Computed values

* the gas-phase protolysis TaH3Cp2 + HI → TaH2Cp2I + H2: transition-state theory with Eckart tunneling on PBE0-D3(BJ)//ωB97X-D3(BJ) (remark: the same calculation in ωB97M-V missed its lab check on rates) log10 of the rate constant in cm³ molecule⁻¹ s⁻¹ (100 °C, high-pressure limit) -18.8, log10 of the rate constant in cm³ molecule⁻¹ s⁻¹ (200 °C, high-pressure limit) -17.4, log10 of the rate constant in cm³ molecule⁻¹ s⁻¹ (300 °C, high-pressure limit) -16.5, log10 of the rate constant in cm³ molecule⁻¹ s⁻¹ (400 °C, high-pressure limit) -15.8
* gas-phase oxidative addition Ru(cymene) + H2S → RuH(cymene)(SH), cymene: p-cymene: transition-state theory with Eckart tunneling on ωB97M-V//ωB97X-D3(BJ) (ωB97X-V for some structures) (remark: this method missed its lab check on rates; in ωB97M-V at 300 °C it's limited by collisions, so only an upper bound; needs a change of spin, so may be far slower; overstated, as the saddle lies below the reactants; may be far slower at low pressure) log10 of the rate constant in cm³ molecule⁻¹ s⁻¹ (100 °C, triplet path, high-pressure limit) -9.4, log10 of the rate constant in cm³ molecule⁻¹ s⁻¹ (200 °C, triplet path, high-pressure limit) -9.3, log10 of the rate constant in cm³ molecule⁻¹ s⁻¹ (300 °C, triplet path, high-pressure limit) -9.3, log10 of the rate constant in cm³ molecule⁻¹ s⁻¹ (400 °C, triplet path, high-pressure limit) -9.3
* gas-phase abstraction from SiH₃N(CH₃)₂ by CF₃ to form SiH₂N(CH₃)₂ and CHF₃: transition-state theory with Eckart tunneling on ωB97M-V//ωB97X-D3(BJ) log10 of the rate constant in cm³ molecule⁻¹ s⁻¹ (100 °C, high-pressure limit) -15.4, log10 of the rate constant in cm³ molecule⁻¹ s⁻¹ (200 °C, high-pressure limit) -15.1, log10 of the rate constant in cm³ molecule⁻¹ s⁻¹ (300 °C, high-pressure limit) -14.9, log10 of the rate constant in cm³ molecule⁻¹ s⁻¹ (400 °C, high-pressure limit) -14.7
* MoBr₄ + HCOOH → Mo(HCOO)Br₃ + HBr (gas-phase protonolysis): transition-state theory with Eckart tunneling on ωB97M-V//ωB97X-D3(BJ) (remark: this method missed its lab check on rates) log10 of the rate constant in cm³ molecule⁻¹ s⁻¹ (100 °C, high-pressure limit) -18.1, log10 of the rate constant in cm³ molecule⁻¹ s⁻¹ (200 °C, high-pressure limit) -17.1, log10 of the rate constant in cm³ molecule⁻¹ s⁻¹ (300 °C, high-pressure limit) -16.4, log10 of the rate constant in cm³ molecule⁻¹ s⁻¹ (400 °C, high-pressure limit) -15.9
* gas-phase reaction of HfCl₄ with HN(CH₃)₂ to form Hf(N(CH₃)₂)Cl₃ by proton transfer and HCl elimination: transition-state theory with Eckart tunneling on CCSD(T)//ωB97X-D3(BJ) (remark: the same calculation in ωB97M-V missed its lab check on rates; its basis overbinds saddles with such heavy atoms, so the barrier is probably too low) log10 of the rate constant in cm³ molecule⁻¹ s⁻¹ (100 °C, high-pressure limit) -21.1, log10 of the rate constant in cm³ molecule⁻¹ s⁻¹ (200 °C, high-pressure limit) -19.5, log10 of the rate constant in cm³ molecule⁻¹ s⁻¹ (300 °C, high-pressure limit) -18.5, log10 of the rate constant in cm³ molecule⁻¹ s⁻¹ (400 °C, high-pressure limit) -17.7
* Si(CH₃)₂(OCH₃)₂ + CH₃OH → Si(CH₃)(OCH₃)₃ + CH₄ (gas-phase protonolysis): transition-state theory with Eckart tunneling on PW6B95-D3(BJ)//ωB97X-D3(BJ) (remark: the same calculation in ωB97M-V missed its lab check on rates) log10 of the rate constant in cm³ molecule⁻¹ s⁻¹ (100 °C, high-pressure limit) -38.2, log10 of the rate constant in cm³ molecule⁻¹ s⁻¹ (200 °C, high-pressure limit) -33.4, log10 of the rate constant in cm³ molecule⁻¹ s⁻¹ (300 °C, high-pressure limit) -30.2, log10 of the rate constant in cm³ molecule⁻¹ s⁻¹ (400 °C, high-pressure limit) -27.9
* the gas-phase ligand exchange InCl3 + GeH4 → InHCl2 + GeH3Cl: transition-state theory with Eckart tunneling on PBE0-D3(BJ)//ωB97X-D3(BJ) (remark: not checked against measurements) log10 of the rate constant in cm³ molecule⁻¹ s⁻¹ (100 °C, high-pressure limit) -23.5, log10 of the rate constant in cm³ molecule⁻¹ s⁻¹ (200 °C, high-pressure limit) -21.2, log10 of the rate constant in cm³ molecule⁻¹ s⁻¹ (300 °C, high-pressure limit) -19.7, log10 of the rate constant in cm³ molecule⁻¹ s⁻¹ (400 °C, high-pressure limit) -18.6
* gas-phase reaction of Al(CH₃)₃ with (CH₃)₂NNH₂ to form Al(CH₃N(CH₃)NH)(CH₃)₂ by proton transfer and CH₄ elimination: transition-state theory with Eckart tunneling on PBE0-D3(BJ)//ωB97X-D3(BJ) (remark: the same calculation in ωB97M-V missed its lab check on rates) log10 of the rate constant in cm³ molecule⁻¹ s⁻¹ (100 °C, high-pressure limit) -15.7, log10 of the rate constant in cm³ molecule⁻¹ s⁻¹ (200 °C, high-pressure limit) -15.6, log10 of the rate constant in cm³ molecule⁻¹ s⁻¹ (300 °C, high-pressure limit) -15.4, log10 of the rate constant in cm³ molecule⁻¹ s⁻¹ (400 °C, high-pressure limit) -15.3
* the gas-phase ligand exchange Ti(CH3)Cl3 + AlH(CH3)2 → TiHCl3 + Al(CH3)3: transition-state theory with Eckart tunneling on ωB97M-V//ωB97X-D3(BJ) (remark: not checked against measurements; overstated, as the saddle lies below the reactants) log10 of the rate constant in cm³ molecule⁻¹ s⁻¹ (100 °C, high-pressure limit) -15.3, log10 of the rate constant in cm³ molecule⁻¹ s⁻¹ (200 °C, high-pressure limit) -15.4, log10 of the rate constant in cm³ molecule⁻¹ s⁻¹ (300 °C, high-pressure limit) -15.4, log10 of the rate constant in cm³ molecule⁻¹ s⁻¹ (400 °C, high-pressure limit) -15.4
* the gas-phase ligand exchange RuCl4 + Si2H6 → RuHCl3 + SiH3SiH2Cl: transition-state theory with Eckart tunneling on PBE0-D3(BJ)//ωB97X-D3(BJ) (ωB97X-V for some structures) (remark: not checked against measurements; a ground state's spin is unsure; a lower saddle may exist) log10 of the rate constant in cm³ molecule⁻¹ s⁻¹ (100 °C, high-pressure limit) -20.5, log10 of the rate constant in cm³ molecule⁻¹ s⁻¹ (200 °C, high-pressure limit) -19.1, log10 of the rate constant in cm³ molecule⁻¹ s⁻¹ (300 °C, high-pressure limit) -18.2, log10 of the rate constant in cm³ molecule⁻¹ s⁻¹ (400 °C, high-pressure limit) -17.5
* gas-phase insertion WH2Cp2 + GeH2 → WH(GeH3)Cp2: transition-state theory with Eckart tunneling on ωB97M-V//ωB97X-D3(BJ) (remark: this method missed its lab check on rates; overstated, as the saddle lies below the reactants; may be far slower at low pressure) log10 of the rate constant in cm³ molecule⁻¹ s⁻¹ (100 °C, high-pressure limit) -11.1, log10 of the rate constant in cm³ molecule⁻¹ s⁻¹ (200 °C, high-pressure limit) -11.7, log10 of the rate constant in cm³ molecule⁻¹ s⁻¹ (300 °C, high-pressure limit) -12.1, log10 of the rate constant in cm³ molecule⁻¹ s⁻¹ (400 °C, high-pressure limit) -12.4
* gas-phase oxidative addition Ru(C2H5)Cp(CO) + PH3 → RuH(C2H5)(PH2)Cp(CO): transition-state theory with Eckart tunneling on r2SCAN-D4//ωB97X-D3(BJ) (remark: the same calculation in ωB97M-V missed its lab check on rates; overstated, as the saddle lies below the reactants; may be far slower at low pressure) log10 of the rate constant in cm³ molecule⁻¹ s⁻¹ (100 °C, high-pressure limit) -13.4, log10 of the rate constant in cm³ molecule⁻¹ s⁻¹ (200 °C, high-pressure limit) -13.4, log10 of the rate constant in cm³ molecule⁻¹ s⁻¹ (300 °C, high-pressure limit) -13.4, log10 of the rate constant in cm³ molecule⁻¹ s⁻¹ (400 °C, high-pressure limit) -13.3
* gas-phase reaction MoCp2 + Si(OH)(OSiH3)3 → MoH(OSi(OSiH3)3)Cp2, second reactant: a molecular model of a lone silanol; surface modeled: silica: transition-state theory with Eckart tunneling on PBE0-D3(BJ)//ωB97X-D3(BJ) (remark: not checked against measurements; needs a change of spin, so may be far slower; another path, which needs no crossing of spins, may set the rate) log10 of the rate constant in cm³ molecule⁻¹ s⁻¹ (100 °C, singlet path, high-pressure limit) -20.1, log10 of the rate constant in cm³ molecule⁻¹ s⁻¹ (200 °C, singlet path, high-pressure limit) -19.6, log10 of the rate constant in cm³ molecule⁻¹ s⁻¹ (300 °C, singlet path, high-pressure limit) -19.2, log10 of the rate constant in cm³ molecule⁻¹ s⁻¹ (400 °C, singlet path, high-pressure limit) -18.9
* gas-phase formation of MoClI₃ and SiCl₃I from MoI₄ and SiCl₄ via ligand exchange: transition-state theory with Eckart tunneling on r2SCAN-D4//ωB97X-D3(BJ) (remark: not checked against measurements) log10 of the rate constant in cm³ molecule⁻¹ s⁻¹ (100 °C, high-pressure limit) -31.1, log10 of the rate constant in cm³ molecule⁻¹ s⁻¹ (200 °C, high-pressure limit) -27.6, log10 of the rate constant in cm³ molecule⁻¹ s⁻¹ (300 °C, high-pressure limit) -25.4, log10 of the rate constant in cm³ molecule⁻¹ s⁻¹ (400 °C, high-pressure limit) -23.7
* gas-phase reaction between In(CH₃)₃ and atomic O yielding In(CH₂)(CH₃)₂ and OH by abstraction: transition-state theory with Eckart tunneling on r2SCAN-D4//ωB97X-D3(BJ) (remark: in ωB97M-V at 300 °C it's limited by collisions, so only an upper bound; overstated, as the saddle lies below the reactants; the pair may be trapped as a complex) log10 of the rate constant in cm³ molecule⁻¹ s⁻¹ (100 °C, high-pressure limit) -9.2, log10 of the rate constant in cm³ molecule⁻¹ s⁻¹ (200 °C, high-pressure limit) -9.2, log10 of the rate constant in cm³ molecule⁻¹ s⁻¹ (300 °C, high-pressure limit) -9.1, log10 of the rate constant in cm³ molecule⁻¹ s⁻¹ (400 °C, high-pressure limit) -9.1
* BCl₃ + (CH₃)₃CNH₂ → BCl₂NHC(CH₃)₃ + HCl (gas-phase protonolysis): transition-state theory with Eckart tunneling on r2SCAN-D4//ωB97X-D3(BJ) (remark: the same calculation in ωB97M-V missed its lab check on rates) log10 of the rate constant in cm³ molecule⁻¹ s⁻¹ (100 °C, high-pressure limit) -14.2, log10 of the rate constant in cm³ molecule⁻¹ s⁻¹ (200 °C, high-pressure limit) -14.3, log10 of the rate constant in cm³ molecule⁻¹ s⁻¹ (300 °C, high-pressure limit) -14.4, log10 of the rate constant in cm³ molecule⁻¹ s⁻¹ (400 °C, high-pressure limit) -14.4
* gas-phase reaction WF6 + SiCl(OSiH3)3 → WClF5 + SiF(OSiH3)3, second reactant: a molecular model of a chloride; surface modeled: silica: transition-state theory with Eckart tunneling on PW6B95-D3(BJ)//ωB97X-D3(BJ) (remark: not checked against measurements) log10 of the rate constant in cm³ molecule⁻¹ s⁻¹ (100 °C, high-pressure limit) -32.2, log10 of the rate constant in cm³ molecule⁻¹ s⁻¹ (200 °C, high-pressure limit) -28.7, log10 of the rate constant in cm³ molecule⁻¹ s⁻¹ (300 °C, high-pressure limit) -26.5, log10 of the rate constant in cm³ molecule⁻¹ s⁻¹ (400 °C, high-pressure limit) -24.9
* gas-phase abstraction Pt(MeCp)(CH3)3 + CF3 → Pt(MeCp)(CH2)(CH3)2 + CHF3: transition-state theory with Eckart tunneling on r2SCAN-D4//ωB97X-D3(BJ) (remark: not checked against measurements) log10 of the rate constant in cm³ molecule⁻¹ s⁻¹ (100 °C, high-pressure limit) -15.5, log10 of the rate constant in cm³ molecule⁻¹ s⁻¹ (200 °C, high-pressure limit) -15.3, log10 of the rate constant in cm³ molecule⁻¹ s⁻¹ (300 °C, high-pressure limit) -15.2, log10 of the rate constant in cm³ molecule⁻¹ s⁻¹ (400 °C, high-pressure limit) -15.1
* gas-phase oxygen atom transfer reaction Pt(CH₂CHCH₂)₂ + N₂O → PtO(CH₂CHCH₂)₂ + N₂: transition-state theory with Eckart tunneling on CCSD(T)//ωB97X-D3(BJ) (remark: the same calculation in ωB97M-V missed its lab check on rates; a far lower saddle may exist; its basis overbinds saddles with such heavy atoms, so the barrier is probably too low) log10 of the rate constant in cm³ molecule⁻¹ s⁻¹ (100 °C, high-pressure limit) -38.0, log10 of the rate constant in cm³ molecule⁻¹ s⁻¹ (200 °C, high-pressure limit) -32.5, log10 of the rate constant in cm³ molecule⁻¹ s⁻¹ (300 °C, high-pressure limit) -28.9, log10 of the rate constant in cm³ molecule⁻¹ s⁻¹ (400 °C, high-pressure limit) -26.4
* gas-phase formation of Rh(CH₃)(CO)₂ and In(CH₂CHCH₂)(CH₃)₂ from Rh(CH₂CHCH₂)(CO)₂ and In(CH₃)₃ via ligand exchange: transition-state theory with Eckart tunneling on r2SCAN-D4//ωB97X-D3(BJ) (remark: not checked against measurements; in ωB97M-V at 300 °C it's limited by the products' separation, so only an upper bound) log10 of the rate constant in cm³ molecule⁻¹ s⁻¹ (100 °C, high-pressure limit) -30.2, log10 of the rate constant in cm³ molecule⁻¹ s⁻¹ (200 °C, high-pressure limit) -25.6, log10 of the rate constant in cm³ molecule⁻¹ s⁻¹ (300 °C, high-pressure limit) -22.5, log10 of the rate constant in cm³ molecule⁻¹ s⁻¹ (400 °C, high-pressure limit) -20.4
* SiF₃OCH₃ + CH₃OH → SiF₂(OCH₃)₂ + HF (gas-phase protonolysis): transition-state theory with Eckart tunneling on ωB97M-V//ωB97X-D3(BJ) (remark: this method missed its lab check on rates) log10 of the rate constant in cm³ molecule⁻¹ s⁻¹ (100 °C, high-pressure limit) -25.9, log10 of the rate constant in cm³ molecule⁻¹ s⁻¹ (200 °C, high-pressure limit) -23.6, log10 of the rate constant in cm³ molecule⁻¹ s⁻¹ (300 °C, high-pressure limit) -22.0, log10 of the rate constant in cm³ molecule⁻¹ s⁻¹ (400 °C, high-pressure limit) -20.9
* WH₂Br₃ + H₂ → WH₃Br₂ + HBr (gas-phase protonolysis): transition-state theory with Eckart tunneling on ωB97M-V//ωB97X-D3(BJ) (remark: this method missed its lab check on rates; strong spin-orbit coupling is left out) log10 of the rate constant in cm³ molecule⁻¹ s⁻¹ (100 °C, high-pressure limit) -26.7, log10 of the rate constant in cm³ molecule⁻¹ s⁻¹ (200 °C, high-pressure limit) -23.6, log10 of the rate constant in cm³ molecule⁻¹ s⁻¹ (300 °C, high-pressure limit) -21.6, log10 of the rate constant in cm³ molecule⁻¹ s⁻¹ (400 °C, high-pressure limit) -20.1
* gas-phase formation of HfHI₃ and GeH₃I from HfI₄ and GeH₄ via ligand exchange: transition-state theory with Eckart tunneling on PW6B95-D3(BJ)//ωB97X-D3(BJ) (remark: not checked against measurements) log10 of the rate constant in cm³ molecule⁻¹ s⁻¹ (100 °C, high-pressure limit) -28.9, log10 of the rate constant in cm³ molecule⁻¹ s⁻¹ (200 °C, high-pressure limit) -25.6, log10 of the rate constant in cm³ molecule⁻¹ s⁻¹ (300 °C, high-pressure limit) -23.4, log10 of the rate constant in cm³ molecule⁻¹ s⁻¹ (400 °C, high-pressure limit) -21.9
* Ta(CH₃)₃ClI + HI → Ta(CH₃)₃I₂ + HCl (gas-phase protonolysis): transition-state theory with Eckart tunneling on CCSD(T)//ωB97X-D3(BJ) (remark: the same calculation in ωB97M-V missed its lab check on rates; its basis overbinds saddles with such heavy atoms, so the barrier is probably too low) log10 of the rate constant in cm³ molecule⁻¹ s⁻¹ (100 °C, high-pressure limit) -22.2, log10 of the rate constant in cm³ molecule⁻¹ s⁻¹ (200 °C, high-pressure limit) -20.4, log10 of the rate constant in cm³ molecule⁻¹ s⁻¹ (300 °C, high-pressure limit) -19.2, log10 of the rate constant in cm³ molecule⁻¹ s⁻¹ (400 °C, high-pressure limit) -18.4